Calculated properties

## Mg2Au9Ag (space group P4/mmm), neutral Ag interstitial, 48-atom supercell, elemental reference states
r²SCAN+SOC results
remark: doubtful: it includes the strain energy of another functional's geometry
ΔEf: 3.15 eV

## La2Ni3AgSi4 (space group P-4m2), neutral Ag-on-La antisite, 30-atom supercell, elemental reference states
SevenNet-l3i5 (machine-learned potential) results
ΔEf: 3.30 eV

## Ga3Al3P4As2 (space group Cm), neutral Al vacancy (next to 4 P), 36-atom cell, from the pure elements
TM results
remark: doubtful: it includes the strain energy of another functional's geometry
ΔEf: 4.66 eV

## Sn4Ge2STe5 (space group P3m1), neutral Ge-on-Te antisite (site 1 of 5), 36-atom cell, from the pure elements
PET-OMat-S (machine-learned potential) results
remark: doubtful: the cells may differ in a second way, such as a distortion that only some of them made, so their differences needn't come from the stated change
ΔEf: 1.00 eV

## Sr2Sc2O5 (space group C2/m), neutral O vacancy (4-fold site), 36-atom cell, from the pure elements
r²SCAN+D3(BJ)-ATM results
ΔEf: 6.76 eV

## In4NAs3 (space group Amm2), neutral In-on-As antisite (site 1 of 2), 32-atom supercell, elemental reference states
HSE06 results
remark: doubtful: it includes the strain energy of another functional's geometry
ΔEf: 1.87 eV

## Li2SnI4 (space group P-1), neutral Li interstitial, 35-atom supercell, elemental reference states
PBEsol results
remark: doubtful
ΔEf: -0.46 eV

## Ga2Al4N5P (space group P3m1), neutral N interstitial, 36-atom cell, from the pure elements
rSCAN results
remark: doubtful: it includes the strain energy of another functional's geometry
ΔEf: -0.60 eV

## Sr2Mg4SnGe3 (space group P-4m2), neutral Ge vacancy (5-fold site), 30-atom cell, from the pure elements
PBEsol results
ΔEf: 1.93 eV

## La8SnBi3Te4 (space group R-3m), neutral La vacancy (next to 3 Bi and 3 Te), 32-atom cell, from the pure elements
r2SCAN results
ΔEf: 2.75 eV

## In4Ga3P3As4 (space group Cm), neutral P-on-Ga antisite (site 1 of 3), 42-atom supercell, elemental reference states
WC results
remark: doubtful: it includes the strain energy of another functional's geometry
ΔEf: 2.18 eV

## NbCr2Se6 (space group C2/m), neutral interstitial B atom, 27-atom supercell, elemental reference states
r2SCAN results
remark: doubtful: it includes the strain energy of another functional's geometry
ΔEf: 0.94 eV

## Ta11Mo5 (space group Pm), neutral Ta vacancy (site 5 of 8), in the tantalum-rich limit, using a cell of 32 atoms
PET-OMat-S (machine-learned potential) results
ΔEf: 2.93 eV

## YAuBi2 (space group P4/mmm), neutral Y-on-Bi antisite, 32-atom supercell, elemental reference states
vdW-DF3-opt1 results
ΔEf: -1.54 eV

## Zr4NbZn5 (space group P4/mmm), neutral Zn vacancy (site 2 of 3), 40-atom supercell, elemental reference states
vdW-DF2 results
remark: doubtful: it includes the strain energy of another functional's geometry
ΔEf: 0.64 eV

## ZrCoSi3 (space group Cmmm), neutral Si vacancy (site 3 of 3), 50-atom supercell, elemental reference states
SevenNet-l3i5 (machine-learned potential) results
ΔEf: 1.25 eV

## Ba2GaBi5 (space group I4mm), neutral Ga vacancy, 32-atom cell, from the pure elements
PET-OMAD-S (machine-learned potential) results
ΔEf: 0.19 eV

## Na2PbCdCl6 (space group R3), neutral Na vacancy (site 1 of 2), 30-atom cell, from the pure elements
r2SCAN results
ΔEf: 4.78 eV

## LiRh4GaO8 (space group F-43m), neutral Ga-on-Rh antisite, 56-atom supercell, elemental reference states
r2SCAN results
ΔEf: -3.08 eV

## HfNi2ZnAl4 (space group I4/mmm), neutral Hf-on-Zn antisite, 32-atom cell, from the pure elements
HSE06 results
remark: doubtful: it includes the strain energy of another functional's geometry
ΔEf: 0.56 eV

## YRu2Zn2C (space group P4/mmm), neutral Y vacancy, 24-atom supercell, elemental reference states
HSE06 results
remark: doubtful: it includes the strain energy of another functional's geometry
ΔEf: 4.27 eV

## InGa6AlN8 (space group P-4m2), neutral Al-on-Ga antisite (site 1 of 2), 32-atom cell, from the pure elements
r2SCAN results
ΔEf: -1.96 eV

## ordered Ta0.5Nb0.5Ru3 (space group I4/mmm), neutral Nb vacancy, 32-atom supercell, elemental reference states
r2SCAN results
ΔEf: 4.32 eV

## HfTa5C6 (space group P4/mmm), neutral C vacancy (site 4 of 4), 48-atom supercell, elemental reference states
r²SCAN+SOC results
remark: doubtful: it includes the strain energy of another functional's geometry
ΔEf: 0.74 eV